crystal & system & theory & remark & result \\
\hline
alpha′-InAg3 & (111) single crystal, in-plane transport perpendicular to [10-1], fully diffuse surface scattering (p = 0) & r2SCAN + a Boltzmann size-effect model & not checked against measurements; its bulk resistivity comes from a calculation that missed its lab check & electrical resistivity at T = 295 K for a square cross-section interconnect line with 5 nm width 25.2 micro-ohm cm; electrical resistivity at T = 295 K for a square cross-section interconnect line with 10 nm width 15.3 micro-ohm cm; electrical resistivity at T = 295 K for a square cross-section interconnect line with 20 nm width 10.3 micro-ohm cm \\
the aqueous cleavage of the Sb-O bond of Sb(OH)2-OSb(OH)2 (a cluster model of the native oxide of a III-V compound of Sb) by HF2⁻ & 3 further explicit waters, etchant at 1 mol/L, associative path & r2SCAN-D4/SMD//B3LYP-D4 & this method missed its lab check; no saddle was found, so a constrained structure stands in for it & Gibbs free energy of TS3 (Sb-O bond cleavage) relative to the separated reactants at 25 °C 8.9 kJ mol⁻¹ \\
one Nb atom on a free-standing 1H-MoS2 monolayer with an S tetravacancy, two adjacent sites vacant in both the top and bottom faces & at the lowest-energy site & r2SCAN+rVV10 & a lower state that displaces an atom of the sheet isn't counted & net magnetic moment (spin) 1 Bohr magnetons \\
(Mg, Ta) co-doped layered hexagonal AlN with 16.7% Mg and 8.33% Ta on the cation sites, layers held flat & -2% biaxial strain relative to the wurtzite phase's (0001) plane, one Al36Mg8Ta4N48 SQS cell & DFT-LDA & not checked against measurements & lattice constant a 3.100 Å; c-axis lattice parameter 4.483 Å \\